compound  space group  method  result
AgNO2  Imm2, no. 44  r2SCAN+rVV10  number of electrons in occupied 4d states per Ag atom 9.9; centroid of the occupied Ag 4d PDOS (E_VBM = 0) -2.34 eV; number of electrons in occupied 2p states per N atom 2.6; centroid of the occupied N 2p PDOS (E_VBM = 0) -7.42 eV; number of electrons in occupied 2p states per O atom 4.4; centroid of the occupied O 2p PDOS (E_VBM = 0) -4.97 eV
PtAsP  P213, no. 198  r2SCAN  number of electrons in occupied 5d states per Pt atom 8.6; centroid of the occupied Pt 5d PDOS (E_VBM = 0) -4.42 eV; number of electrons in occupied 4s states per As atom 1.7; centroid of the occupied As 4s PDOS (E_VBM = 0) -11.21 eV; number of electrons in occupied 4p states per As atom 3.4; centroid of the occupied As 4p PDOS (E_VBM = 0) -3.87 eV